Simulation summary

| formula | system | measured | theory | remark | result |
|---|---|---|---|---|---|
| Te_Si at the NiSi(001)/Si(001) interface | 1.12×10¹⁴/cm² | - | r²SCAN | a nearly equal site gives another shift; an idealized interface; this method failed its lab check | electron barrier 0.51 eV; hole barrier 0.27 eV |
| amorphous Hf0.7Mg0.3O1.46N0.16 on GaN | - | - | r²SCAN with hybrid band edges | a learned potential made the glass; this method failed a lab check: barrier for electrons | electron barrier 1.737 eV |
| single-layer tin disulfide contacted by palladium(111) | - | - | r²SCAN+rVV10 with HSE06 band edges | this method failed a lab check: a barrier's change between two contacts, against spectra | electron barrier 0.395 eV; hole barrier 2.069 eV |
| aluminum nitride (0001) covered by PdCoO<sub>2</sub> | - | - | r²SCAN with HSE06 band edges | this method failed its lab check | electron barrier 3.64 eV; hole barrier 1.97 eV |
| single-layer arsenene contacted by nickel(110) | - | - | r²SCAN+rVV10 with HSE06 band edges | the sheet didn't stay whole; this method failed a lab check: a barrier's change between two contacts, against spectra | electron barrier 1.241 eV; hole barrier 0.863 eV |
| beryllium oxide (10-10) with a CoGa(110) overlayer | - | - | r²SCAN+rVV10 with HSE06 band edges | this method failed a lab check: a barrier's change between two metals on one substrate | electron barrier 5.14 eV; hole barrier 4.46 eV |
| chromium(110) in contact with quartz-type silica(0001) | - | Cr on SiO2 (amorphous): Schottky barrier for electrons 3.6 eV (film, 300 K, photoelectric threshold, metal into oxide, internal photoemission) | r²SCAN+rVV10 with HSE06 band edges | - | electron barrier 2.39 eV |
| cobalt aluminide (110) in contact with tetragonal zirconia-type zirconia(001) | - | - | r²SCAN+rVV10 with HSE06 band edges | - | electron barrier 1.31 eV |
| single-layer MoSi<sub>2</sub>N<sub>4</sub> contacted by rhodium ditelluride | - | - | r²SCAN+rVV10 with HSE06 band edges | this method failed a lab check: a barrier's change between two contacts, against spectra | electron barrier 1.429 eV; hole barrier 0.948 eV |
| silver(001) in contact with rutile-type germanium dioxide (100) | - | - | r²SCAN+rVV10 with HSE06 band edges | - | electron barrier -0.30 eV |
| gallium arsenide (110) with a zirconium disilicide (021) overlayer | - | - | r²SCAN+rVV10 with HSE06 band edges | this method failed a lab check: a barrier's change between two metals on one substrate | electron barrier 0.56 eV; hole barrier 0.74 eV |
| β-Ga<sub>2</sub>O<sub>3</sub>(001) covered by tin | - | - | r²SCAN with HSE06 band edges | this method failed its lab check | electron barrier 1.11 eV; hole barrier 3.07 eV |